Computed values

According to dielectric-dependent PBE0, amorphous Be0.6Sr0.4O1 on monolayer MoTe2 (remark: a learned potential made the glass; this method failed its lab check) has a computed insulator gap of 6.203 eV.

At the r²SCAN level, interfacial B_Si in the graded model of SiO2 on Si(001) (1.69×10¹⁴ per cm²) (remark: a nearly equal site gives another shift; energies inside the insulator are largely the cost of charging the slab; an idealized interface; this method failed its lab check) shows an energy relative to the main interface site (in place of Si, in the interior of Si) of 0.07 eV, an energy relative to the main interface site (in place of Si, in the sixth atomic layer of Si) of 0.12 eV, an energy relative to the main interface site (in place of Si, in the third atomic layer of Si) of 0.09 eV, an energy relative to the main interface site (in place of Si, in the second atomic layer of Si) of 0.00 eV, an energy relative to the main interface site (in place of Si, in the first atomic layer of Si) of 0.69 eV and an energy relative to the main interface site (as an interstitial, in the interior of SiO2) of 2.76 eV.

At the r2SCAN+rVV10 level, bcc Cr(111) deposited on cubic Mg2Sn(111) (remark: this method failed a lab check: work of separation) shows a work of separation of 2.02 J/m².

At the r²SCAN level, the Bi/F-terminated diamond(111) interface shows an interface energy of -5.33 J/m².

At the r2SCAN+rVV10 with HSE06 band edges level, I-4 InPS4(100) on P-4m2 CdZnTe2(001) [zincblende (100)] shows a valence offset (film less substrate) of -2.38 eV and a conduction offset (film less substrate) of -0.44 eV.

At the r2SCAN+rVV10 level, Pm-3m SrTl(110) on P4/nmm BiOBr(001) (remark: this method failed a lab check: work of separation) shows a work of separation of 0.57 J/m².

At the r²SCAN level, Cd3Pb on amorphous Al2O3 (remark: a learned potential made the glass) shows a work function of the parted electrode of 3.910 eV and a unrelaxed work of separation of 0.392 J/m².

According to r2SCAN with HSE06 band edges, the Os/InP(001) interface (remark: this method failed a lab check: a barrier's change between two contacts on one III–V crystal; this method failed a lab check: a barrier's change between two nitrides or other such compounds on Si or Ge) has an electron barrier of 0.44 eV and a hole barrier of 0.90 eV.

According to HSE, TiC(111)/4H-SiC(000-1) contact with interfacial Ge_Si substitution (3.05×10¹⁴ per cm²) (remark: an idealized interface; the same calculation in r2SCAN failed its lab check on Si and Ge) has a segregation energy (from the interior of 4H-SiC) of 0.03 eV and a shift of the electron barrier (doped less clean) of -0.02 eV.

According to r2SCAN+rVV10 with HSE06 band edges, Sn(100) on BaF2(110) (fluorite structure) has an electron barrier of 3.46 eV.

According to r2SCAN+rVV10, Zr(0001) on CaF2(110) (fluorite structure) (remark: this method failed a lab check: a work of adhesion's change between two substrates) has a work of separation of 0.97 J/m², a work of adhesion (at most twice the metal's surface energy) of 0.97 J/m² and a contact angle of 120 degrees.

At the r2SCAN with HSE06 band edges level, the Ru2Si/Si(111) interface, with segregated Zr (remark: this method failed its lab check) shows an electron barrier of 0.54 eV and a hole barrier of 0.58 eV.

At the r2SCAN+rVV10 level, 1L phosphorene supported on Pd(100) shows a unrelaxed work of separation of 2.903 J/m², a spacing of 1.984 Å, a work function of the contact of 5.163 eV and a change of vacuum level on adding the sheet of -0.612 eV.

According to r²SCAN, CaSi3 on amorphous HfO2 (remark: a learned potential made the glass) has a work function of the parted electrode of 2.722 eV and a unrelaxed work of separation of 2.055 J/m².

At the r2SCAN with HSE06 band edges level, Rh2Si on Si(001), with segregated Mg (remark: this method failed its lab check) shows an electron barrier of 0.64 eV and a hole barrier of 0.48 eV.

According to r2SCAN with HSE06 band edges, crystalline Ti3Zn/a-ZrO2, with 2 interfacial O atoms per nm² (remark: a learned potential made the glass; doubtful) has a hole barrier of 4.207 eV.

According to r2SCAN with HSE06 band edges, the VRh3/GaAs(110) interface (remark: this method failed its lab check) has an electron barrier of 0.57 eV and a hole barrier of 0.66 eV.

At the r2SCAN+rVV10 level, Pnma Cr3C2(001) on Im-3m Mo(110) shows a work of separation of 5.51 J/m², a shortest distance across of 2.26 Å and a contact potential of 0.08 eV.

According to r2SCAN+rVV10 with HSE06 band edges, R-3m As(0001) on P63/m Si3N4(0001) (remark: this method failed a lab check: a barrier's change between two metals on one substrate) has an electron barrier of 4.38 eV and a hole barrier of 1.41 eV.

According to r2SCAN+rVV10, MAX-phase Zr2InN(0001) deposited on cubic ZnSe2(110) has a shortest distance across of 2.63 Å and an interface dipole of 0.15 eV.

At the HSE level, interfacial O interstitial, PtSi(110) on Si(111) (1.3×10¹⁴ per cm²) (remark: another sort of site lies lower; a lone dopant may differ; an idealized interface; the same calculation in r2SCAN failed its lab check) shows an energy relative to the main interface site (as an interstitial, in the interior of Si) of 1.02 eV, an energy relative to the main interface site (as an interstitial, in the interface) of 0.00 eV and an energy relative to the main interface site (as an interstitial, in the interior of PtSi) of 3.18 eV.

According to r2SCAN with HSE06 band edges, the ZrIr3/ZnO(0001) interface (remark: this method failed its lab check) has an electron barrier of -1.15 eV and a hole barrier of 3.65 eV.

According to r2SCAN+rVV10, Pb(111) on top of Y2Si2O7(110) has a spacing of 2.73 Å.

According to dielectric-dependent PBE0, amorphous Be0.6Si0.4O1.4 on GaN (remark: a learned potential made the glass) has a computed insulator gap of 8.683 eV.